{"compound": "AlIr3Sc2", "space_group": "No. 65", "method": "DFT (r2SCAN)", "σ_abs/V for a small spherical nanoparticle in water at λ = 400–700 nm [μm²/μm³]": 18, "σ_abs/V for a small spherical nanoparticle in water at λ = 700–1350 nm [μm²/μm³]": 5.0}
{"compound": "Nb12Sb3Ta", "space_group": "No. 47", "method": "DFT (r2SCAN)", "bulk resistivity times mean free path along the axis where the product is largest [×10⁻¹⁶ Ω m²]": 36.1}
{"compound": "Mg5Pd4Sn", "space_group": "No. 123", "method": "DFT (r2SCAN)", "minimum Mg–Pd interatomic distance [Å]": 2.72, "shortest Sn–Sn bond length [Å]": 3.13}
{"compound": "Ga3Mg2Pt", "space_group": "No. 194", "method": "DFT (r2SCAN)", "σ_abs/V for a small spherical nanoparticle in water at λ = 400–700 nm [μm²/μm³]": 11, "σ_abs/V for a small spherical nanoparticle in water at λ = 700–1350 nm [μm²/μm³]": 4.1}
{"compound": "CaH3Ni", "space_group": "No. 221", "method": "DFT (r2SCAN)", "Re εr at 633 nm wavelength": -0.25, "imaginary permittivity ε″ at 633 nm": 0.63}
{"compound": "GePuRbS3", "space_group": "No. 11", "method": "r2SCAN+rVV10", "volume [Å³ per atom]": 28.7}
{"compound": "Cl4HgKRb", "space_group": "No. 11", "method": "r2SCAN+rVV10 shifted to the HSE06 gap", "refractive index n along [010] at λ = 589 nm": 1.71, "refractive index at 589 nm in a direction 13° from the a axis": 1.74, "refractive index at 589 nm at 31° to the c axis": 1.74}
{"compound": "BaMgSiS4", "space_group": "P21/m", "method": "DFT (r2SCAN)", "Pugh ratio (K/G)": 1.77, "speed of sound (longitudinal) [km/s]": 4.49, "transverse wave speed cT [km/s]": 2.55, "Debye sound velocity vD [km/s]": 2.83, "Debye temperature TD [K]": 293, "minimum phonon thermal conductivity [W/m·K]": 0.64}
{"compound": "Nb2ScSi2", "space_group": "No. 127", "method": "DFT (r2SCAN)", "electronic DOS at the Fermi energy [per eV per atom]": 0.42}
{"compound": "Ba5In6", "space_group": "No. 187", "method": "DFT (r2SCAN)", "enthalpy of formation [eV atom⁻¹]": -0.56}
{"compound": "NiPd4Zn3", "space_group": "No. 123", "method": "DFT (r2SCAN)", "3d orbital population per Ni atom (occupied states)": 8.9, "occupied Ni 3d band center relative to the Fermi level [eV]": -1.42, "4d orbital population per Pd atom (occupied states)": 9.5, "occupied Pd 4d band center relative to the Fermi level [eV]": -3.32, "3d orbital population per Zn atom (occupied states)": 10, "occupied Zn 3d band center relative to the Fermi level [eV]": -7.44}
{"compound": "Ca2NiCu", "space_group": "Amm2", "method": "DFT (r2SCAN)", "partial DOS of Ca 3d states at EF per eV and Ca atom": 0.25, "partial DOS of Ni 3d states at EF per eV and Ni atom": 0.38, "partial DOS of Cu 3d states at EF per eV and Cu atom": 0.065}